compound  space group  case  functional  remark  result
LaNiSn  No. 62  single iridium impurity atom  r2SCAN  it replaces Ni  dissolution enthalpy under solute-saturated conditions 0.23 eV; ΔV 2.7 Å³ per solute atom
IrO2  P42/mnm  dilute Ge solute  r2SCAN  it replaces Ir  dissolution enthalpy under solute-saturated conditions 0.45 eV; ΔV -3.5 Å³ per solute atom
CsCl-type rhodium aluminide  -  single manganese impurity atom  r2SCAN  it replaces Al  dissolution enthalpy under solute-saturated conditions -0.10 eV; ΔV 1.6 Å³ per solute atom; magnetic moment of the solute atom 4.0 μB
B$_2$C$_2$La  No. 127  dilute point defect N$_\text{C}$  r2SCAN  -  dissolution enthalpy under solute-saturated conditions 1.16 eV; ΔV -2.9 Å³ per solute atom; strongest solute–vacancy binding energy among neighboring sites 1.53 eV
Ni$_3$PtSi$_4$  No. 11  dilute point defect B$_\text{Si}$  r2SCAN  -  dissolution enthalpy under solute-saturated conditions 0.95 eV; ΔV -6.8 Å³ per solute atom
ORuZr$_3$  No. 63  single gallium impurity atom  r2SCAN  it replaces Ru  dissolution enthalpy under solute-saturated conditions 0.21 eV; ΔV 1.2 Å³ per solute atom
C$_4$Hf$_5$N  No. 71  single silicon impurity atom  r2SCAN  it replaces C  dissolution enthalpy under solute-saturated conditions 3.17 eV; ΔV 11.7 Å³ per solute atom
WC-type niobium nitride  No. 187  dilute point defect Hf$_\text{Nb}$  r2SCAN  -  dissolution enthalpy under solute-saturated conditions 0.83 eV; ΔV 1.7 Å³ per solute atom